DFT results

compound, space group, case, theory, remark, result
Rb2CuBr3Cl, "Amm2, no. 38", on the lattice of Rb2AgBr3Cl, MS-B86bl, -, maximum spin magnetic moment on a single atom 0.489 μ_B
FeCuC5N6O, I4mm, "+2.4% biaxial strain in the (001) plane, other dimensions held", DFT (PBEsol), -, maximum spin magnetic moment on a single atom 0.665 μ_B; energy difference ΔE with respect to the unstrained lattice 11.82 meV atom⁻¹; direction-averaged in-plane stress σip (positive for tension) 3.820 GPa
Mn4ZnSSeTe3, "Cm, no. 8", -, DFT (r2SCAN), not the ground state, maximum spin magnetic moment on a single atom 4.546 μ_B
PuCl3, P63/m, "+4.5% biaxial strain in the (0001) plane, other dimensions held", BLYP+U, -, maximum spin magnetic moment on a single atom 5.124 μ_B
NaOsF6 (sodium osmium fluoride), "R-3, no. 148", -, hybrid DFT (HSE06), -, maximum spin magnetic moment on a single atom 1.724 μ_B
CrSe2 (chromium selenide), "R-3m, no. 166", -, HISS, -, maximum spin magnetic moment on a single atom 3.109 μ_B
V3MoSe2Te6, "P3m1, no. 156", -, DFT (LDA), -, maximum spin magnetic moment on a single atom 0.540 μ_B
NaFeO6Cl, P312, -, PBEsol+U+SOC, "doubtful: the run may have ended in a false, metastable or unconverged electronic or spin state", maximum spin magnetic moment on a single atom 2.190 μ_B; max. abs. orbital moment on a single atom 0.652 μ_B
Rb2V2Br5Cl, "Amm2, no. 38", -, vdW-DF2, not the ground state, maximum spin magnetic moment on a single atom 2.627 μ_B
HfV2S2Se3Te, Cm, -, HISS, -, maximum spin magnetic moment on a single atom 1.740 μ_B
K3MgCoBiO6, C2, -, r2SCAN+rVV10, -, maximum spin magnetic moment on a single atom 2.664 μ_B
In2CrN3 (indium chromium nitride), "C2/m, no. 12", -, DFT (LDA), -, maximum spin magnetic moment on a single atom 2.764 μ_B
AuO2F6, "P-1, no. 2", at 2 GPa, vdW-DF-C09, -, maximum spin magnetic moment on a single atom 0.504 μ_B
MgMnTeO6, P312, -, DFT (r2SCAN), not the ground state, maximum spin magnetic moment on a single atom 2.611 μ_B
O, "P42/mnm, no. 136", -, mTASK, -, maximum spin magnetic moment on a single atom 0.849 μ_B
TiAgF6, P-1, -, DFT (PBEsol), -, maximum spin magnetic moment on a single atom 0.592 μ_B